{"formula": "CH2CH2OH adsorbed on Ru(0001) precovered with 1.9 (Cp) per nm²", "case": "1.59 nm² cell", "xc": "rev-vdW-DF2", "remark": "this method missed its lab check on clean surfaces", "formation energy (against CH4(g), H2O(g) and H2(g)) [eV]": 1.36}
{"formula": "aluminum substituting for hafnium near the interface of amorphous HfO2 on amorphous InGaZn4O7", "case": "1.0 Å into the amorphous HfO2 from interface 1, at a site bonded to 5 O, Fermi level at the VBM of amorphous InGaZn4O7, against fcc Al and hcp Hf", "xc": "HSE06 hybrid DFT", "remark": "one site in one model; not converged with the cell's size; a hybrid's energy for a metal is a doubtful reference; not checked against measurements", "formation energy (charge +1) [eV]": 1.78}
{"formula": "PH adsorbed on Rh(100)", "xc": "RPBE//rev-vdW-DF2", "remark": "the same calculation in rev-vdW-DF2 missed its lab check", "formation energy (against PH3(g) and H2(g)) [eV]": -2.54}
{"formula": "vacant O site near the boundary between non-crystalline ZrO2 and non-crystalline SiO2", "case": "site with 1 Si and 2 Zr neighbors in amorphous ZrO2, 0.6 Å away from interface 2, electron chemical potential at the a-ZrO2 VBM, with respect to O2 molecules", "xc": "HSE06 hybrid DFT", "remark": "one site in one model; a nearby site is lower; a lower state of another sort isn't counted; not checked against measurements", "formation energy (charge +1) [eV]": 3.53}
{"formula": "Al(CH3CH(CH2)CH3)(dmap) adsorbed on Al-terminated Ni2Al3(10-11)", "case": "dmap: 1-dimethylamino-2-propoxide", "xc": "r2SCAN+rVV10//rev-vdW-DF2", "remark": "the same calculation in rev-vdW-DF2 missed its lab check", "formation energy (against Al(s), CH4(g), H2O(g), NH3(g) and H2(g)) [eV]": 4.53}
{"formula": "lanthanum substituting for aluminum near the interface of amorphous Al2O3 on amorphous InGaZnO4", "case": "0.7 Å into the amorphous InGaZnO4 from interface 2, at a site bonded to 4 O, Fermi level at the VBM of amorphous InGaZnO4, against double hcp La and fcc Al", "xc": "HISS", "remark": "one site in one model; includes a wider rearrangement of the stack; a hybrid's energy for a metal is a doubtful reference; not checked against measurements", "formation energy (charge 0) [eV]": 0.37}
{"formula": "oxygen vacancy (V_O) in amorphous indium silicon oxide with In:Si = 5:1", "case": "mean over sites, Fermi level at the conduction band minimum, against ½O2", "xc": "DD-PBE0", "remark": "a learned potential made the glass; not checked against measurements; some of its traps are shallow in r2SCAN, and may ionise in a larger cell", "formation energy (charge 0) [eV]": 3.83}
{"formula": "substitutional germanium on the silicon site in the vicinity of the polar-face 4H-SiC/SiO2 interface", "case": "1.4 Å into the 4H-SiC from interface 2, the C face, (000-1), of 4H-SiC against SiO2, at a site bonded to 4 C, Fermi level at the VBM of 4H-SiC, against Ge and Si", "xc": "r2SCAN meta-GGA", "remark": "one site in one model; not checked against measurements", "formation energy (charge 0) [eV]": 1.37}